crystal & space group & system & method & formation enthalpy [eV per atom] & lab value \\
\hline
NaLi$_{2}$BN$_{2}$ & I4/mmm, no. 139 & - & r²SCAN & -0.87 & - \\
KSrSb & P6$_{3}$/mmc, no. 194 & - & r2SCAN+rVV10 & -0.99 & - \\
V$_{3}$Cr$_{2}$B$_{12}$ & P6/mmm, no. 191 & - & r²SCAN & -0.53 & - \\
NbFe3Co4 & Im-3m & - & PBE & 0.01 & - \\
LaNi5P3 & Cmcm & - & PBE & -0.83 & - \\
TaCo$_{3}$Si$_{2}$ & P6/mmm, no. 191 & - & PBE & -0.43 & - \\
BaGdCo$_{2}$O$_{5}$ & P4/mmm, no. 123 & - & r²SCAN & -2.32 & - \\
B2 LaAs & - & - & r2SCAN+rVV10 & -1.45 & LaAs (NaCl structure, Fm-3m): formation enthalpy -73 kcal/mol \\
La$_{3}$Pd$_{3}$SnP$_{2}$ & P6$_{3}$/mmc, no. 194 & - & r²SCAN & -1.24 & - \\
Ba2ScTaSe6 & P-3m1 & - & r2SCAN+rVV10 & -1.75 & - \\
C14 ScMn$_{2}$ & - & - & PBE & -0.12 & - \\
NaSrAu$_{2}$Sb$_{2}$ & P3m1, no. 156 & treated as non-magnetic & r2SCAN+rVV10 & -0.66 & - \\
MnTaO$_{3}$F & C2/m, no. 12 & - & r2SCAN+U & -2.97 & - \\
HfVNiB$_{6}$ & Pmma, no. 51 & - & r²SCAN & -0.62 & - \\
Eu$_{8}$Cl$_{15}$F & Pm, no. 6 & - & r2SCAN+rVV10 & -2.90 & - \\
Sr$_{3}$SbBr$_{3}$ & Pm-3m, no. 221 & - & r2SCAN+rVV10 & -2.02 & - \\